Simulation summary

Formula, Symmetry, System, Functional, Cell volume per atom [Å^3/atom]
Cu6SnSb, Pmm2, -1.5% uniaxial strain along [001], PBE+D3, 14